Simulation summary

When a C atom (in a molecule with no bond to the surface; bonded to H and 2 C) of intact adsorbed acetylacetone (enol) on α-cristobalite SiO₂(101) surface with 4.9 single silanol groups per nm² (θ = 0.61 nm⁻²) is calculated with r2SCAN ΔSCF on r2SCAN+rVV10 geometries (remark: not checked against measurements), the core-level C 1s binding-energy shift (relative to C bonded to H and 2 C in gaseous Hacac) is 0.18 eV, the initial-state part of the C 1s shift (relative to C bonded to H and 2 C in gaseous Hacac) is 0.85 eV and the final-state (screening) part of the C 1s shift (relative to C bonded to H and 2 C in gaseous Hacac) is -0.67 eV.
When a C atom (bonded to 4 Si at 1.81 to 1.99 Å; 1.8 Å from the defect's centre; 1.2 Å into the 4H-SiC from the interface at the Si face (0001) of 4H-SiC) at a Si dangling bond (backed by three C) (charge +1; 1.1 Å into the 4H-SiC from the interface at the Si face (0001) of 4H-SiC) in a stack of SiO₂/4H-SiC stack with (0001) and (000-1) interfaces (model 2) is calculated with r2SCAN ΔSCF on HSE06 geometries (remark: atoms' shifts narrowly missed their lab check; one small model of the interface), the core-level C 1s binding-energy shift (relative to the same atom without the defect) is 0.96 eV.
We ran r2SCAN ΔSCF on r2SCAN+rVV10 geometries on a C atom (bonded to H, O and 2 C) of intact adsorbed AlMe2(OiPr) on amorphous Al2O3 with 7.2 OH per nm² (coverage 0.90 per nm²) (remark: not checked against measurements; one small patch, and a learned potential made the glass; the surface is metastable, as it has a lower form; a bond of the surface opens) and found that its core-level C 1s binding-energy shift (relative to C bonded to H, O and 2 C in gaseous AlMe2(OiPr)) is -0.26 eV, its initial-state part of the C 1s shift (relative to C bonded to H, O and 2 C in gaseous AlMe2(OiPr)) is 0.58 eV and its final-state (screening) part of the C 1s shift (relative to C bonded to H, O and 2 C in gaseous AlMe2(OiPr)) is -0.84 eV.
When a C atom (bonded to H, N and C; one of 2 alike) of intact adsorbed pyridine on pristine p(2×2)-reconstructed Ge(100) with buckled dimers (θ = 0.78 nm⁻²) is calculated with r2SCAN ΔSCF on r2SCAN+rVV10 geometries (remark: not checked against measurements; less sure, as electrons probably drifted into a level that the hole pulls down), the core-level C 1s binding-energy shift (relative to C bonded to H, N and C in gaseous pyridine) is -0.70 eV and the final-state (screening) part of the C 1s shift (relative to C bonded to H, N and C in gaseous pyridine) is -2.65 eV.
When a C atom (in C5H5Mg; bonded to H, 2 C and Mg; one of 5 alike) of reacted MgCp2 (split into C5H5Mg (on Al and Ru) and C5H5 (on Ru)) on bare, unpassivated (110) RuAl (θ = 1.00 nm⁻²) is calculated with RPBE ΔSCF on r2SCAN+rVV10 geometries (remark: not checked against measurements; other products may be lower; a charge-transfer final state, so the main line may lie higher), the core-level C 1s binding-energy shift (relative to C bonded to H, 2 C and Mg in gaseous MgCp2, after adding the adsorbate-free surface's work function) is -1.05 eV.
When a C atom (in C2H6N; bonded to 3 H and N; one of 2 alike) of reacted Ta(NMe2)5 (split into C8H24N4Ta (on Rh) and C2H6N (on Rh)) on adsorbate-free Rh(111) (θ = 1.01 nm⁻²) is calculated with RPBE ΔSCF on r2SCAN+rVV10 geometries (remark: not checked against measurements; other products may be lower), the core-level C 1s binding-energy shift (relative to C bonded to 3 H and N in gaseous Ta(NMe2)5, after adding the adsorbate-free surface's work function) is -0.39 eV.
We ran RPBE ΔSCF on r2SCAN+rVV10 geometries on a C atom (in C8H10O2Ru; bonded to 3 C and Ru; one of 2 alike) of the adsorbed product of the step Ru(dmbd)(CO)3 → Ru(dmbd)(CO)2* + CO* (dmbd = 2,3-dimethylbutadiene) on bare Ru(0001) (coverage 0.99 per nm²) (remark: not checked against measurements; the product may have lower forms; a charge-transfer final state, so the main line may lie higher) and found that its core-level C 1s binding-energy shift (relative to C bonded to 3 C and Ru in gaseous Ru(dmbd)(CO)3, after adding the adsorbate-free surface's work function) is -1.43 eV.
When a C atom (in C4H12NSi; bonded to 3 H and N; one of 2 alike) of reacted SiMe2(NMe2)2 (split into C4H12NSi (on Al and N) and C2H6N (on Al)) on bare AlN(10-10) (coverage 1.08 per nm²) is calculated with PBEsol ΔSCF on r2SCAN+rVV10 geometries (remark: not checked against measurements; other products may be lower), the core-level C 1s binding-energy shift (relative to C bonded to 3 H and N in gaseous SiMe2(NMe2)2) is -0.12 eV.
We ran RPBE ΔSCF on r2SCAN+rVV10 geometries on a C atom (bonded to 3 H and Si; C-Si 1.86 Å; one of 5 alike) of intact adsorbed SiMe3(NHSiMe3) on 0.25 ML O(fcc)/Ir(111)-(2×2) (θ = 0.98 nm⁻²) (remark: not checked against measurements) and found that its core-level C 1s binding-energy shift (relative to C bonded to 3 H and Si in gaseous SiMe3(NHSiMe3), after adding the adsorbate-free surface's work function) is -0.51 eV.
When a C atom (in C5MoO5; bonded to O and Mo; C-O 1.15 Å, C-Mo 1.97 Å) of the adsorbed product of the step Mo(CO)6 → Mo(CO)5* + CO on β-Si3N4(0001) with 6.0 NH2 and 6.0 NH per nm² (coverage 0.67 per nm²) is calculated with PBEsol ΔSCF on r2SCAN+rVV10 geometries (remark: not checked against measurements; the product may have lower forms), the core-level C 1s binding-energy shift (relative to C bonded to O and Mo in gaseous hexacarbonylmolybdenum) is -3.00 eV.
We ran PBEsol ΔSCF on r2SCAN+rVV10 geometries on a C atom (in C2H5; bonded to 2 H and C, and to 2 Mo of the surface) of reacted GaEt3 (split into C4H10Ga (on O) and C2H5 (on Mo)) on Mo(110) surface with a 1/2 ML (2×1) oxygen overlayer in threefold sites (θ = 0.89 nm⁻²) (remark: not checked against measurements; other products may be lower) and found that its core-level C 1s binding-energy shift (relative to C bonded to 2 H, C and Ga in gaseous GaEt3, after adding the adsorbate-free surface's work function) is -0.70 eV.
When a C atom (bonded to 3 H and N; one of 6 alike) of intact adsorbed SiH(NMe2)3 on bare a-InGaZnO₄ surface (θ = 0.86 nm⁻²) is calculated with PBEsol ΔSCF on r2SCAN+rVV10 geometries (remark: not checked against measurements; one small patch, and a learned potential made the glass; at best metastable, as a reacted form is lower; a bond of the surface opens), the core-level C 1s binding-energy shift (relative to C bonded to 3 H and N in gaseous SiH(NMe2)3) is 0.20 eV.